{"compound": "amorphous HfO2 with 6.7 OH per 100 Å² of surface", "system": "reaction O-H* + Hf(NMe2)4 → O-Hf(NMe2)3* + HNMe2 (Hf(NMe2)4 = tetrakis(dimethylamido)hafnium) at a full inhibitor layer of 1,2-ethanedithiol (bound by ethanedithiol + OH* → C2H5S2* + H2O; 3.3 per nm²), 1.19 nm² cell", "method": "ωB97M-V//r2SCAN+rVV10", "remark": "not checked against measurements; a surface atom is drawn up, over an unknown barrier; one patch of a glass that a learned potential made", "reaction energy before product desorption, relative to the separated reactants [eV]": -1.16, "overall energy change of reaction from isolated reactants to isolated products [eV]": -0.35}
{"compound": "TiN(111), with a full layer of O in the places of the next N, and H on one O in three", "system": "reaction O-H* + CoCp(CO)2 → O-Co(CO)2* + CpH (CoCp(CO)2 = dicarbonyl(cyclopentadienyl)cobalt), 0.93 nm² cell", "method": "optB88-vdW//r2SCAN+rVV10", "remark": "not checked against measurements", "overall energy change of reaction from isolated reactants to isolated products [eV]": 0.83}
{"compound": "(2×1) oxygen-covered W(110) surface (½ ML in threefold sites)", "system": "reaction Hf(NMe2)4 → C8H23HfN4* + H* (by C-H scission, on the surface's metal atoms; Hf(NMe2)4 = tetrakis(dimethylamido)hafnium) at a full inhibitor layer of aniline (bound by aniline → C6H6N* + ½ H2; 3.5 per nm²), 1.70 nm² cell", "method": "optB88-vdW//r2SCAN+rVV10", "remark": "not checked against measurements; a product has no bond to the surface, and might desorb", "reaction energy before product desorption, relative to the separated reactants [eV]": -0.20}
{"compound": "dehydrated surface of amorphous SiO2 bearing strained, exposed Si centers and 1.4 free OH groups per square nanometer", "system": "reaction [C4H9S]* + Ru(tmm)(CO)3 → [C4H9S]Ru(tmm)(CO)2* + CO (Ru(tmm)(CO)3 = tricarbonyl(trimethylenemethane)ruthenium) at a full inhibitor layer of butanethiol (bound by BuSH → C4H9S* + H*; 0.7 per nm²), 1.45 nm² cell", "method": "ωB97M-V//r2SCAN+rVV10", "remark": "not checked against measurements; one patch of a glass that a learned potential made; the slab has a lower form", "reaction energy before product desorption, relative to the separated reactants [eV]": -0.02, "overall energy change of reaction from isolated reactants to isolated products [eV]": 0.19}
{"compound": "amorphous WO3 with 4.1 OH per nm² (a model of tungsten's native oxide), carrying the product of O-H* + Ru(tmm)(CO)3 → O-Ru(CO)3(tmm·H)*", "system": "reaction Ru(CO)3(tmm·H)* + H2 → RuH(CO)3(tmm·H)* + H* (with that H on an atom that held the fragment), 1.46 nm² cell", "method": "rev-vdW-DF2//r2SCAN+rVV10", "remark": "not checked against measurements; a product has no bond to the surface, and might desorb; one patch of a glass that a learned potential made; other bonds change too", "reaction energy before product desorption, relative to the separated reactants, with the surface annealed [eV]": -0.21}
{"compound": "clean (111) facet of Cu", "system": "reaction [C3H7O]* + HfCp(NMe2)3 → NMe2* + [C3H7O]Hf(C5H5)(NMe2)2 (HfCp(NMe2)3 = (cyclopentadienyl)tris(dimethylamido)hafnium) at a full inhibitor layer of isopropanol (bound by iPrOH → C3H7O* + ½ H2; 3.4 per nm²), 1.48 nm² cell", "method": "r2SCAN+rVV10", "remark": "not checked against measurements", "reaction energy before product desorption, relative to the separated reactants [eV]": -0.76, "overall energy change of reaction from isolated reactants to isolated products [eV]": 0.06}
{"compound": "native-oxide model for ruthenium consisting of a disordered RuO2 layer on Ru(0001) with 3.8 OH per square nanometre", "system": "reaction Mo(NMe2)4 → C8H23MoN4* + H* (by C-H scission; Mo(NMe2)4 = tetrakis(dimethylamido)molybdenum), 1.57 nm² cell", "method": "RPBE//r2SCAN+rVV10", "remark": "not checked against measurements; a structure isn't fully relaxed; its electronic state is in doubt; one patch of a glass that a learned potential made", "reaction energy before product desorption, relative to the separated reactants, with the surface annealed [eV]": 0.34}
{"compound": "H/Ge(100)-(2×1) at one H per dimer atom", "system": "reaction Ge-H* + B2H6 → Ge-B2H5* + H2, 1.28 nm² cell", "method": "HSE06-D3(BJ)//r2SCAN+rVV10", "remark": "not checked against measurements; other bonds change too", "reaction energy before product desorption, relative to the separated reactants [eV]": -0.19, "overall energy change of reaction from isolated reactants to isolated products [eV]": -0.12, "ΔE_des (gaseous product) [eV]": 0.07}
{"compound": "amorphous Al2O3 with 7.2 OH per nm²", "system": "reaction [C6H6N]* + WOCl4 → Cl* + [C6H6N]WOCl3 at a full inhibitor layer of aniline (bound by aniline + OH* → C6H6N* + H2O; 4.5 per nm²), less one molecule per cell,, 1.11 nm² cell", "method": "r2SCAN+rVV10", "remark": "not checked against measurements; one patch of a glass that a learned potential made; the slab has a lower form", "overall energy change of reaction from isolated reactants to isolated products [eV]": -0.37}
{"compound": "hydroxylated (0001) surface of wurtzite ZnO with 5.6 bridging OH groups per nm²", "system": "reaction HfCp(NMe2)3 → Hf(C5H5)(NMe2)2* + NMe2* (HfCp(NMe2)3 = (cyclopentadienyl)tris(dimethylamido)hafnium), 1.08 nm² cell", "method": "r2SCAN+rVV10", "remark": "not checked against measurements; the polar slab has an unscreened field", "reaction energy before product desorption, relative to the separated reactants, with the surface annealed [eV]": -2.38}
{"compound": "bare Mo(110)", "system": "reaction InCp → C5H4In* + H* (by C-H scission; InCp = (cyclopentadienyl)indium) at a full inhibitor layer of aniline (bound by aniline → C6H6N* + ½ H2; 2.6 per nm²), 1.54 nm² cell", "method": "r2SCAN+rVV10", "remark": "not checked against measurements; the inhibitors move aside, over an unknown barrier", "reaction energy before product desorption, relative to the separated reactants [eV]": -0.06}
{"compound": "clean (0001) facet of Ru", "system": "reaction RuO4 → RuO3* + O* at a full inhibitor layer of benzenethiol (bound by PhSH → C6H5S* + ½ H2; 1.9 per nm²), less one molecule per cell,, 1.57 nm² cell", "method": "rev-vdW-DF2//r2SCAN+rVV10", "remark": "not checked against measurements; its electronic state is in doubt", "reaction energy before product desorption, relative to the separated reactants [eV]": -4.77}
{"compound": "bare C54-TiSi2(001)", "system": "reaction Hf(MeCp)2Me2 → Hf(MeCp)2Me* + Me* (Hf(MeCp)2Me2 = dimethylbis(methylcyclopentadienyl)hafnium), 1.57 nm² cell", "method": "rev-vdW-DF2//r2SCAN+rVV10", "remark": "not checked against measurements; its electronic state is in doubt; other bonds change too; the slab has a lower form", "reaction energy before product desorption, relative to the separated reactants [eV]": -1.90}
{"compound": "amorphous MoO3 with 4.1 OH/nm² (model of the native oxide on Mo)", "system": "reaction O-H* + MoO2Cl2 → O-MoO2Cl* + HCl at a full inhibitor layer of pyridine (bound by pyridine → C5H4N* + H*; 2.0 per nm²), less one molecule per cell,, 1.46 nm² cell", "method": "r2SCAN+rVV10", "remark": "not checked against measurements; a structure isn't fully relaxed; one patch of a glass that a learned potential made", "reaction energy before product desorption, relative to the separated reactants [eV]": -1.14}
{"compound": "hexagonal La2O3(0001) surface with a hydroxyl density of 10.0 OH/nm²", "system": "reaction MoO2Cl2 → MoO2Cl* + Cl* at a full inhibitor layer of aniline (bound by aniline + OH* → C6H6N* + H2O; 3.3 per nm²), less one molecule per cell,, 1.20 nm² cell", "method": "r2SCAN+rVV10", "remark": "not checked against measurements; the slab has a lower form; the surface has many forms, and lower ones may exist", "reaction energy before product desorption, relative to the separated reactants [eV]": -1.57}
{"compound": "β-Si3N4(0001) with 6.0 OH and 6.0 NH per nm², carrying the product of O-H* + RuCp2 → O-Ru(C5H5)* + CpH", "system": "reaction Ru(C5H5)* + H2 → RuH* + CpH, 1.50 nm² cell", "method": "ωB97M-V//r2SCAN+rVV10", "remark": "not checked against measurements; the slab has a lower form", "overall energy change of reaction from isolated reactants to isolated products [eV]": 2.49}
{"compound": "Si(100)-(2×1), with one H on each dimer atom, carrying the product of Si-H* + Mo(NMe2)4 → Si-Mo(NMe2)3* + HNMe2", "system": "reaction Mo(NMe2)3* + H2 → MoH(NMe2)2* + HNMe2, 1.18 nm² cell", "method": "HSE06-D3(BJ)//r2SCAN+rVV10", "remark": "not checked against measurements; the precursor's own reaction is doubtful", "reaction energy before product desorption, relative to the separated reactants [eV]": 0.02, "overall energy change of reaction from isolated reactants to isolated products [eV]": 0.83, "ΔE_des (gaseous product) [eV]": 0.81}
{"compound": "OH-terminated wz-CoO(0001), 5.7 bridge-bonded OH per nm², a model for cobalt's native oxide", "system": "reaction MoO2Cl2 → MoO2Cl* + Cl* at a full inhibitor layer of 3-hexyne (bound by hexyne + H* → C6H11*; 2.8 per nm²), 1.40 nm² cell", "method": "r2SCAN+rVV10", "remark": "not checked against measurements; other bonds change too", "reaction energy before product desorption, relative to the separated reactants [eV]": -1.25}
{"compound": "clean distorted cubic-phase TaN(100)", "system": "reaction [C2H3O2]* + Ta(NMe2)5 → NMe2* + [C2H3O2]Ta(NMe2)4* (Ta(NMe2)5 = pentakis(dimethylamido)tantalum) at a full inhibitor layer of acetic acid (bound by AcOH → C2H3O2* + ½ H2; 5.2 per nm²), less one molecule per cell,, 1.54 nm² cell", "method": "r2SCAN+rVV10", "remark": "not checked against measurements; other bonds change too; the ideal slab's distortion is peculiar to this cell", "reaction energy before product desorption, relative to the separated reactants [eV]": -0.13}